Computed values

crystal  symmetry  case  theory  remark  result
VZrS2Se2  P-3m1  -  DFT (PBEsol)  -  N(E) within ~0.4 eV of E_F 0.459 states/eV per atom; spin polarization near E_F 55.26 %; largest local spin magnetic moment μ_spin 1.081 Bohr magnetons
CoNi6Ge  Amm2  long dopant–dopant distance  r2SCAN meta-GGA  -  N(E) within ~0.4 eV of E_F 0.984 states/eV per atom; spin polarization near E_F -62.90 %; cell spin magnetic moment 10.47 Bohr magnetons; largest local spin magnetic moment μ_spin 2.118 Bohr magnetons; energy of the pair relative to the two isolated defects 0.206 eV
Sc4RuPd3  P4/mmm  Ir-on-Ru substitution (Ir_Ru), site fraction 1/4  r2SCAN meta-GGA  -  N(E) within ~0.4 eV of E_F 0.506 states/eV per atom
WAl5  P6_322  Au-on-Al substitution (Au_Al) (site 1 of 3), site fraction 1/30  vdW-DF-C09  -  N(E) within ~0.4 eV of E_F 0.288 states/eV per atom
CuMn4GaSe8  I-4m2  Ni-on-Mn substitution (Ni_Mn), site fraction 1/8  DFT (PBEsol)  doubtful  N(E) within ~0.4 eV of E_F 0.611 states/eV per atom; spin polarization near E_F -4.54 %; cell spin magnetic moment 22.43 Bohr magnetons; largest local spin magnetic moment μ_spin 3.433 Bohr magnetons
MgNi2SbO6  R3  -  BEEF-vdW  -  N(E) within ~0.4 eV of E_F 0.231 states/eV per atom; spin polarization near E_F 85.56 %; largest local spin magnetic moment μ_spin 1.255 Bohr magnetons
Sr3TaTi2O9  P-3m1  neutral Sr-on-Ti antisite (Sr_Ti), 45-atom host supercell  N12  -  N(E) within ~0.4 eV of E_F 0.155 states/eV per atom
Co3AuN  Pm-3m  -  r2SCAN meta-GGA  -  N(E) within ~0.4 eV of E_F 0.589 states/eV per atom; spin polarization near E_F -71.46 %; largest local spin magnetic moment μ_spin 1.673 Bohr magnetons
Ta3Ir  Pm-3n  -  DFT-LDA  -  N(E) within ~0.4 eV of E_F 0.582 states/eV per atom
W3MoCu2Al10  P4/mmm  neutral missing W atom (V_W) (next to 8 Al and 4 Cu), 32-atom host supercell  HSE06 hybrid DFT  -  N(E) within ~0.4 eV of E_F 0.149 states/eV per atom
TiCu2Al  P4mm  neutral missing Ti atom (V_Ti) (site 1 of 3), 48-atom host supercell  vdW-DF2  -  N(E) within ~0.4 eV of E_F 0.446 states/eV per atom
WMoTe4  Pmn2_1  As-on-Te substitution (As_Te) (site 1 of 4), doped with 6.25% arsenic  rev-vdW-DF2  -  N(E) within ~0.4 eV of E_F 0.323 states/eV per atom
FePt2Ni9  P4/mmm  Ag-on-Pt substitution (Ag_Pt), site fraction 1/8  DFT (PBEsol)  -  N(E) within ~0.4 eV of E_F 1.246 states/eV per atom; spin polarization near E_F -50.20 %; cell spin magnetic moment 36.69 Bohr magnetons; largest local spin magnetic moment μ_spin 2.871 Bohr magnetons
RuRh2NiAl4  Amm2  neutral Ni-on-Rh antisite (site 1 of 2), 32-atom cell  DFT (PBEsol)  -  N(E) within ~0.4 eV of E_F 0.360 states/eV per atom
NbMoO4  I-4m2  neutral Mo-on-Nb antisite (Mo_Nb), 30-atom host supercell  HSEsol  doubtful: the run may have ended in a false, metastable or unconverged electronic or spin state  N(E) within ~0.4 eV of E_F 0.233 states/eV per atom
WRh3  P63/mmc  Ca substituting for Rh, 1 in 18  r2SCAN meta-GGA  -  N(E) within ~0.4 eV of E_F 0.685 states/eV per atom